Computed values

When In3AsSb2 [P3m1] is calculated with rVV10 (remark: doubtful: it includes the strain energy of another functional's geometry), the formation energy is -0.1 eV/atom. We ran r²SCAN on TaWMo2As2P2 [Pm] (m/n superlattice, m = 1, n = 1) and found that its formation energy is -0.5 eV/atom. We ran PBEsol on SrPbBiTaO6 [Cm] (m/n superlattice, m = 1, n = 1) and found that its formation energy is -2.1 eV/atom. When PtPdGe2 [Pmc2_1] is calculated with r²SCAN (remark: doubtful: it includes the strain energy of another functional's geometry), the formation energy is -0.5 eV/atom. When HfZr3C4 [Cmmm] is calculated with BLYP (remark: doubtful: it includes the strain energy of another functional's geometry), the formation energy is -1.1 eV/atom. When MgCdZn2S3Te [Pmm2] (3 + 3 superlattice) is calculated with PET-MAD-S 1.6+D3(BJ) (machine-learned potential), the formation energy is -1.0 eV/atom. When HfZrC2 [P-6m2] is calculated with PBEsol (remark: doubtful: it includes the strain energy of another functional's geometry), the formation energy is -0.8 eV/atom. We ran PBEsol on bismuth ferrite [R3c] (remark: not the ground state) and found that its formation energy is -1.3 eV/atom. When InGaAlAs3 [Pm] (m/n superlattice, m = 1, n = 1) is calculated with PBEsol, the formation energy is -0.3 eV/atom. We ran PBEsol on Ni2AgCuSn4 [P2/m] and found that its formation energy is -0.2 eV/atom. We ran PBE on a sheet of GeSb2Te4 (remark: doubtful: it includes the strain energy of another functional's geometry) and found that its formation energy is -0.1 eV/atom. We ran r²SCAN on a sheet of InTe (remark: doubtful: it includes the strain energy of another functional's geometry) and found that its formation energy is -0.5 eV/atom. When LaThZn4 [Pmmm] (m/n superlattice, m = 1, n = 1) is calculated with r²SCAN, the formation energy is -0.3 eV/atom. When Ni2GeAl [P4/mmm] is calculated with LDA (remark: doubtful: it includes the strain energy of another functional's geometry), the formation energy is -0.4 eV/atom. We ran PBEsol on LuSbN2F2 [P-4m2] (remark: doubtful: it includes the strain energy of another functional's geometry) and found that its formation energy is -1.7 eV/atom. When CdMgZn2S4 [P3m1] is calculated with PBE+D3(BJ) (remark: doubtful: it includes the strain energy of another functional's geometry), the formation energy is -1.0 eV/atom.